According to HSE, the (001) surface of InGaTe3 (space group P2_1/c) (11.0 Å thin film) has a calculated energy gap of 1.51 eV.